First-principles data

When BiBa4Li4Sb3 (I4mm, #107) is calculated with vdW-DF2 (remark: doubtful: it includes the strain energy of another functional's geometry), the energy of mixing from LiBaBi and LiBaSb in the P4/nmm structure is 1.099 meV/atom.
When Bi3Ba4Li4Sb (I4mm, #107) is calculated with TPSSh (remark: doubtful: it includes the strain energy of another functional's geometry), the energy of mixing from LiBaBi and LiBaSb in the P4/nmm structure is -0.777 meV/atom.